{"compound": "vacancy-ordered double perovskite rubidium hexachloropalladate", "system": "(111) face, film thickness 22.7 Å", "method": "vdW-DF", "electron affinity χ [eV]": 5.33}
{"compound": "SnGeTe2", "space_group": "Cm", "system": "(010) surface, 8.6 Å film", "method": "HSE06@PBE", "electron affinity χ [eV]": 3.80}
{"compound": "zinc-blende indium nitride", "system": "(110) face, film thickness 3.5 Å", "lab value": "InN (P63mc): electron affinity 5.8 eV", "method": "DFT (PBEsol)", "electron affinity χ [eV]": 4.34}
{"compound": "ZnAl2P2I2", "space_group": "Fmm2, orthorhombic", "system": "free-standing 2D crystal, 2 monolayers", "method": "DFT-LDA", "remark": "doubtful", "electron affinity χ [eV]": 4.16}